When PbCd4S5 [I4/mmm] is calculated with PET-MAD-S 1.6 (machine-learned potential), the elastic constant C44 is 29.98 GPa, the Poisson's ratio (Hill average) is 0.297, the longitudinal speed of sound in a polycrystal is 4.248 km/s, the transverse speed of sound in a polycrystal is 2.283 km/s and the elastic Debye temperature is 272.8 K.

We ran BLYP on CdHfPd2 [Fm-3m] and found that its elastic constant C44 is 48.62 GPa, its Poisson's ratio (Hill average) is 0.381, its longitudinal speed of sound in a polycrystal is 3.871 km/s, its transverse speed of sound in a polycrystal is 1.698 km/s and its elastic Debye temperature is 215.6 K.

When BaSrS2O8 [P-3m1] is calculated with SevenNet-0 (machine-learned potential), the elastic constant C44 is 25.54 GPa, the Poisson's ratio (Hill average) is 0.327, the longitudinal speed of sound in a polycrystal is 4.676 km/s, the transverse speed of sound in a polycrystal is 2.370 km/s and the elastic Debye temperature is 304.6 K.

We ran GFN1-xTB (tight binding) on Ir8Ni [I4/mmm] and found that its elastic constant C44 is 65.39 GPa, its Poisson's ratio (Hill average) is 0.317, its longitudinal speed of sound in a polycrystal is 3.649 km/s, its transverse speed of sound in a polycrystal is 1.888 km/s and its elastic Debye temperature is 254.4 K.